First-principles data

## CsO3Br (space group R3m)
MACE-MPA-0 (machine-learned potential) results
volume: 22 A^3/atom

## Mo<sub>3</sub>B<sub>2</sub> (space group P4/mbm)
r2SCAN+rVV10 results
density of states N(E) averaged over approximately E<sub>F</sub> ± 0.4 eV: 0.483 states/eV per atom

## (110)-oriented NbW<sub>3</sub>Mo<sub>2</sub> surface (space group Imma), 6.1-Å-thick slab
r2SCAN meta-GGA results
avg. NN distance r<sub>NN</sub>: 2.617 Å
slab thickness d between the centres of the outermost atoms: 5.029 Å
shortest interatomic distance: 2.519 Å

## Mg<sub>2</sub>Y<sub>3</sub>Au<sub>2</sub>AgIn (space group Cm), substitutional Pt on the Au site, 1 out of 6
OFR2 results
density of states N(E) averaged over approximately E<sub>F</sub> ± 0.4 eV: 0.664 states/eV per atom

## Ta2CrC3 (space group P-3m1), Nb substituting for Cr, 1 in 8
r2SCAN meta-GGA results
density of states N(E) averaged over approximately E<sub>F</sub> ± 0.4 eV: 0.273 states/eV per atom
spin polarization P close to the Fermi level: 0.12 %
net spin magnetization integrated over the cell: 16.62 μB
maximum local spin moment: 2.371 μB

## CsRb<sub>2</sub>ScF<sub>6</sub> (space group Fm-3m)
HISS results
calculated E<sub>gap</sub>: 8.7 eV

## (11-20)-oriented Hf<sub>2</sub>ZnC surface (space group R-3m), 4.9-Å-thick slab
r2SCAN+D3(BJ) results
E<sub>surf</sub>: 2.7 J/m^2

## In<sub>7</sub>P<sub>5</sub>Sb<sub>2</sub> (space group P1), neutral P vacancy (site 4 of 5), 28-atom supercell, referenced to the pure elements
DFT (PBEsol) results
formation energy: 2.3 eV